1. cesium copper fluoride CsCuF5 (space group Immm): DFT-HSE06 lowest optical phonon at the zone centre (negative if imaginary) 46.90 cm⁻¹
2. barium yttrium fluoride BaYF5 (space group P4/mmm), -2.25% biaxial strain parallel to (001): DFT-r2SCAN lowest optical phonon at the zone centre (negative if imaginary) 94.44 cm⁻¹, mean electronic relative permittivity 2.566, long-wavelength refractive index (mean over directions) 1.602, birefringence (extraordinary less ordinary index) -0.020
3. IrPSe (space group P2_13): DFT-HSE06 lowest optical phonon at the zone centre (negative if imaginary) 132.7 cm⁻¹
4. potassium yttrium sulfide KYS2 (space group P-3m1), lattice fixed to that of KBiS2: DFT-r2SCAN lowest optical phonon at the zone centre (negative if imaginary) 72.31 cm⁻¹, mean electronic relative permittivity 4.272, long-wavelength refractive index (mean over directions) 2.067, birefringence (extraordinary less ordinary index) -0.238
5. intermetallic YScPd2 (space group Fm-3m), lattice fixed to that of YScCu2: PET-OMat-S (machine-learned potential) lowest optical phonon at the zone centre (negative if imaginary) 77.75 cm⁻¹
6. ordered Sn0.2Ge0.8 (space group Imma), -1.2% biaxial strain parallel to (100): PET-OMat-S (machine-learned potential) lowest optical phonon at the zone centre (negative if imaginary) 45.12 cm⁻¹
7. BaCu2GeS4 (space group P3_121), at a pressure of 2 GPa: DFT-r2SCAN lowest optical phonon at the zone centre (negative if imaginary) 48.94 cm⁻¹, mean electronic relative permittivity 7.043, long-wavelength refractive index (mean over directions) 2.654
8. hexagonal InGaO3 (space group P6_3/mmc), -2.25% axial strain along [11-20] at fixed cross-section: r²SCAN+D4 lowest optical phonon at the zone centre (negative if imaginary) 86.30 cm⁻¹, mean electronic relative permittivity 4.008, long-wavelength refractive index (mean over directions) 2.002